{"compound": "C6* (chain) → CCCCC* + C* on Si-terminated NbSi₂(10-12)", "system": "chain-C6: a chain of bare carbon atoms", "method": "RPBE//rev-vdW-DF2", "remark": "not checked against measurements", "reaction energy (each species adsorbed separately) [eV]": 0.71}
{"compound": "cubic zinc sulphide", "space_group": "F-43m", "system": "glide on (111) with slip vector 1/6[11-2], glide set, 3% normal compression of the slip plane, enthalpy-type fault energy at the fixed normal stress this strain produces", "method": "PBEsol on r²SCAN geometries", "remark": "not checked against measurements", "unstable stacking fault energy (relaxed only along the normal) [mJ/m²]": 932, "fault energy after the whole slip (relaxed only along the normal) [mJ/m²]": 22.0}
{"compound": "amorphous Al₂O₃ with 7.2 OH per 100 Å² of surface", "system": "WF6 adsorbed on a full inhibitor layer of aniline (bound by aniline + OH* → C6H6N* + H2O; 4.5 per nm²), less one molecule per cell,, 10 Pa gas pressure, 1.11 nm² cell", "method": "transition-state theory on r²SCAN+rVV10", "remark": "not checked against measurements; one patch of a glass that a learned potential made; the slab has a lower form; with estimated vibrations", "log10 of the equilibrium fractional coverage by the intact molecule, ignoring reactions (400 °C)": -7.7}
{"compound": "Ag diffusion along the Σ9 (221)[1-10] symmetric tilt grain boundary in fcc Cu", "method": "DFT (r2SCAN)", "remark": "this method missed its lab check; may depend on the cell's width", "migration barrier of the pair of substitutional Ag and a vacancy on Cu sites (along [1-10]) [eV]": 0.72}